harmonic transition-state theory on rev-vdW-DF2 gives the reaction Ru(PhEt)(chd)* → Ru(cyclo[CH2CHCHCHCHCH])(PhEt)* + H* on Ru(10-15) precovered with 5.9 CO per nm² (1.69 nm² cell, PhEt: ethylbenzene, chd: 1,3-cyclohexadiene) (remark: this method missed its lab check on clean surfaces' barriers; may be too fast, as any rise to the separated fragments isn't counted) a log10(sr) at 300 °C, with sr the reactive sticking coefficient without blocking by the layer of 0.0.
harmonic transition-state theory on optB88-vdW//rev-vdW-DF2 predicts that CH3CH2OH* → CH2CH2OH* + H* on acac-precovered Mo(110) (2.3 acac/nm²) (1.75 nm² cell, acac: acetylacetonate) (remark: the same calculation in rev-vdW-DF2 missed its lab check on clean surfaces' barriers; the layer has a lower arrangement that the search missed; any barrier to entering the layer is left out) has a log10(sr) at 300 °C, with sr the reactive sticking coefficient without blocking by the layer of -4.0.